Simulation summary

According to r2SCAN, Cs1 Cu1 F6 Hg1 (Imma) has a Vzz(Hg) of 19.3 ×10²¹ V/m², an EFG asymmetry parameter η at the Hg site of 0.77, a magnitude of the Hg quadrupole coupling constant of 180 MHz and a highest nuclear quadrupole resonance frequency of mercury of 98.6 MHz.
According to r2SCAN, Ir1 Pt6 Rh1 (P4/mmm) has a Vzz(Ir) of 1.52 ×10²¹ V/m², an EFG asymmetry parameter η at the Ir site of 0.00, a magnitude of the Ir quadrupole coupling constant of 29.9 MHz and a highest nuclear quadrupole resonance frequency of iridium of 15.0 MHz.
According to r2SCAN, TlSrVO4 (P212121) has a V a-axis RMS displacement at 298 K of 0.078 Å, a root-mean-square displacement of vanadium atoms along b at 298 K of 0.082 Å, a square root of the c-axis mean-square displacement (MSD) of V at 298 K of 0.078 Å, an O a-axis RMS displacement at 298 K of 0.117 Å, a root-mean-square displacement of oxygen atoms along b at 298 K of 0.111 Å and a square root of the c-axis mean-square displacement (MSD) of O at 298 K of 0.116 Å.
At the r2SCAN+rVV10 with HSE06 band edges level, trigonal BiPO4 (10-10) on tetragonal CuAlS2 (101) shows a hole barrier from BiPO4 into CuAlS2 of -3.35 eV and an electron barrier from CuAlS2 into BiPO4 of -1.57 eV.
According to r2SCAN, H1 O5 S1 Sm1 (P21/c) (T = 300 K) has a percent of heat-carrying phonon scattering due to four-phonon processes of 8 and a Wigner coherence term as a percentage of total κL of 13.
According to r2SCAN with HSE06 band edges, a Cl atom occupying an O lattice site (Cl(O)) in Ba1 O8 Pd1 S2 (C2/m) (4i, frac. coords. 0.36 0 0.03, growth conditions minimizing the defect's E_form) has an E_f(q = +1, EF = E_VBM) of 0.44 eV.
According to r2SCAN, Ce1 Pt1 Si1 (I41md) has a Vzz(Pt) of 45.5 ×10²¹ V/m² and an EFG asymmetry parameter η at the Pt site of 0.01.
According to r2SCAN, Ir3 Ru1 Zr4 (I4/mmm) has a magnitude of the Ru quadrupole coupling constant of 12.7 MHz and a highest nuclear quadrupole resonance frequency of ruthenium of 3.80 MHz.
According to r2SCAN+rVV10, Ba1 La2 Sb2 (P4/mbm) has a Vzz(Ba) of 14.7 ×10²¹ V/m², an EFG asymmetry parameter η at the Ba site of 0.00, a magnitude of the Ba quadrupole coupling constant of 83.9 MHz, a highest nuclear quadrupole resonance frequency of barium of 41.9 MHz, a Vzz(La) of 9.89 ×10²¹ V/m² and an EFG asymmetry parameter η at the La site of 0.80.
According to r2SCAN, Mo1 O4 Sn1 (I41md) has a root-mean-square displacement of Sn along one axis at 298 K of 0.054 Å, a root-mean-square displacement of Mo along one axis at 298 K of 0.052 Å and a root-mean-square displacement of O along one axis at 298 K of 0.072 Å.
At the r2SCAN+rVV10 level, Cu1 H2 O6 Se2 (P21/c) (T = 300 K) shows a median heat-carrier MFP of 14 nm and a τ_median of heat-conducting phonons of 6.4 ps.
According to r2SCAN + SOC, Al5 Fe2 Ti1 (I4/mmm) has an anisotropy constant K of -0.53 MJ/m³ and a magnetic anisotropy energy (MAE) of -0.19 meV per magnetic atom.
According to r2SCAN, Cu2 Mg1 S4 Si1 (I-42m) has a refractive index n⊥ for polarisation normal to c of 2.434 and a refractive index for light polarized along the c axis of 2.522.
At the r2SCAN with HSE06 band edges level, the Nb self-interstitial (Nb(i)) in fergusonite YNbO4 (defect formation energy minimized over growth conditions) shows a formation energy (EF = Eg/2) of 0.85 eV.
At the r2SCAN + SOC level, ScTi3Fe8 (R3m) shows an anisotropy constant K of -0.0079 MJ/m³ and a magnetic anisotropy energy (MAE) of -0.0009 meV per magnetic atom.
According to r2SCAN, Al1 Au1 Ba1 In2 (I4mm) has a magnitude of the Au quadrupole coupling constant of 131 MHz and a highest nuclear quadrupole resonance frequency of gold of 65.7 MHz.
According to r2SCAN + SOC, Ba2 S2 Se2 Sn1 (P21/m) has an undoped thermopower at 900 K with ∇T along the direction of best electrical conduction of 459 μV K⁻¹, an undoped Seebeck coefficient along the second-best conducting direction at 900 K of -1065 μV K⁻¹ and a 900 K undoped thermopower along the axis of third-highest σ of 82 μV K⁻¹.
At the r2SCAN level, Au1 O6 Sb2 (P21/c) shows a Vzz(Au) of -16.2 ×10²¹ V/m², an EFG asymmetry parameter η at the Au site of 0.24, a magnitude of the Au quadrupole coupling constant of 214 MHz and a highest nuclear quadrupole resonance frequency of gold of 108 MHz.
According to r2SCAN, As2 Pd2 Sr1 (I4/mmm) has a daylight transmission at 10 nm thickness of 39 %.
In the lab, Li (Im-3m) shows a bulk modulus of 11.8 GPa (298 K, isothermal). At the optB88-vdW level, body-centered cubic Li shows a bulk modulus B of 14 GPa.
According to r2SCAN with HSE06 band edges, a Fe atom occupying a Bi lattice site (Fe(Bi)) in ε-Bi2O3 (defect formation energy minimized over growth conditions) has an E_f(q = +2, EF = E_VBM) of -0.78 eV and an E_f(q = +1, EF = E_VBM) of 0.15 eV.
At the r2SCAN + SOC level, Co1 Gd1 O6 Te1 (P-31c) shows a Gd orbital moment for magnetization along the c axis of 0.015 μB and a Gd orbital magnetic moment (spin quantization axis along [1 −1 0]) of 0.017 μB.
According to DD-RSH-CAM, a F atom occupying an O lattice site (F(O)) in brookite TiO2 (Wyckoff site 8c, atomic coordinates 0.18, 0.51, 0.35) (remark: further charges may be stable) has a (+1/0) thermodynamic transition level below the conduction band edge of 0.52 eV.
According to r2SCAN with HSE06 band edges, Nb on Mo's site in Mo2O4(P2O7) (Pnma) (site 4c at 0.25 0.25 0.48, in the growth that favours it most) has an E_f(q = +2, EF = E_VBM) of -1.01 eV, an E_f(q = 0, EF = E_VBM) of 2.69 eV and an E_f(q = -1, EF = E_VBM) of 4.26 eV.